{"compound": "Sn2Sb2O6(C2O4)", "space_group": "C2/m", "method": "r2SCAN+U+rVV10", "computed smallest valence-to-conduction band separation at the same k-point [eV]": 2.63}
{"compound": "triclinic ZnAlPO", "space_group": "P1, No. 1", "method": "r2SCAN+rVV10", "computed smallest valence-to-conduction band separation at the same k-point [eV]": 0.12}
{"compound": "FeInReO6", "space_group": "P-421m", "method": "HSE06 hybrid DFT", "computed smallest valence-to-conduction band separation at the same k-point [eV]": 1.71}
{"compound": "Mn2WO5", "space_group": "C2/c", "method": "r2SCAN+U", "computed smallest valence-to-conduction band separation at the same k-point [eV]": 1.25}
{"compound": "monoclinic K₂NiN₂H₂", "space_group": "C2/m, No. 12", "method": "HSE06 hybrid DFT", "computed smallest valence-to-conduction band separation at the same k-point [eV]": 2.89}
{"compound": "BiRuO4", "space_group": "P1", "method": "HSE06 hybrid DFT", "computed smallest valence-to-conduction band separation at the same k-point [eV]": 1.79, "ρ [g/cm3]": 8.23, "decomposition energy ΔEd (compound minus competing phases) [meV atom⁻¹]": 25}
{"compound": "Sr3Co2O6", "space_group": "Cmce", "method": "r2SCAN+U", "computed smallest valence-to-conduction band separation at the same k-point [eV]": 1.69}
{"compound": "rhombohedral Co₁₃O₁₆", "space_group": "R-3m, No. 166", "method": "r2SCAN+U", "computed smallest valence-to-conduction band separation at the same k-point [eV]": 0.95}